First-principles data

1. CF3C(O)CC(O)CF2O(ads) on Cu(111): rev-vdW-DF2 (remark: this method missed its lab check) formation energy (against H2O(g), CH4(g), HF(g) and H2(g)) 10.21 eV